Computed values

silver incorporated at one Si lattice site 0.5 Å beneath the Si-terminated (112) surface of MoSi2 (tetragonal) was studied in rev-vdW-DF2, where its height of the silver atom over the uppermost atoms of the pristine surface equals 0.15 Å, its Δr(Ag) relative to the lattice site equals 0.62 Å, its r(Ag–nearest Si) equals 2.56 Å, its r(Ag–nearest Mo) equals 2.87 Å, its Bader charge on Ag equals -0.20 e and its maximum host-atom displacement Δr_max equals 0.26 Å. Ag substituting for one W atom at a depth of 4.6 Å in W(100) was studied in rev-vdW-DF2, where its height of the silver atom over the uppermost atoms of the pristine surface equals -4.66 Å, its Δr(Ag) relative to the lattice site equals 0.02 Å, its r(Ag–nearest W) equals 2.77 Å, its Bader charge on Ag equals -0.51 e and its maximum host-atom displacement Δr_max equals 0.05 Å.